First-principles data

Ta2Mo16H3Te24 in P-1 was studied in r2SCAN, where its V/N equals 24.9 Å³ per atom.

Within r²SCAN+U+rVV10, CuGa3O5 in C2/m is found to have a B0 of 185 GPa.